First-principles data

crystal  system  method  remark  result
low-density a-InGaZnO4 (4.75 g/cm³) with interstitial H  site-averaged, Fermi level at the conduction band minimum (n-type limit), ½H2 reference  HSE06  a learned potential made the glass; not checked against measurements; some of its traps are shallow in r2SCAN, and may ionise in a larger cell  formation energy (charge -1) 0.08 eV
CH2CHCH2 adsorbed on O-precovered Mo(110) with 10.7 O atoms per nm²  in-plane cell area 1.12 nm²  RPBE//rev-vdW-DF2  the same calculation in rev-vdW-DF2 missed its lab check on clean surfaces; the layer rearranges into a higher form than its reference, and a lower one may exist; the layer has a lower arrangement that the search missed  formation energy (against CH4(g) and H2(g)) 3.27 eV; change in adsorption energy from the clean surface (positive if weaker) 0.85 eV